{"compound": "Yb2MnS4", "space_group": "Fd-3m", "system": "neutral Yb-on-Mn antisite, 28-atom cell", "method": "HSE06", "remark": "4f moments left out", "net spin magnetisation per cell [Bohr magnetons]": 14.98, "largest local magnetic moment (spin contribution) [Bohr magnetons]": 4.360}
{"compound": "SrCaNCl", "space_group": "R3m", "method": "r2SCAN", "remark": "doubtful", "harmonic average of the effective mass of holes over crystal directions [m₀]": 2.817}
{"compound": "CrB-type ScSi", "space_group": "Cmcm", "system": "Be substituting for Si, 5% Be", "method": "PBEsol", "DOS near EF (about ±0.4 eV) [states/eV per atom]": 0.546}
{"compound": "ZrNb2N3", "space_group": "P-6m2", "method": "r2SCAN", "unit cell dimension a [angstrom]": 3.029, "cell length c [angstrom]": 16.72}